Computed values

1. HgMg3S3Se [R3m]: HSE calculated band gap 2.12 eV
2. rhombohedral AlGa$_{3}$N$_{3}$P [R3m], -1% biaxial strain in the (0001) plane: WC calculated band gap 0.15 eV
3. TiNbWCu [Pmmm]: HSE calculated band gap 0.00 eV
4. InGaAsP [P-4m2], +1.5% uniaxial strain along [001]: HISS calculated band gap 1.60 eV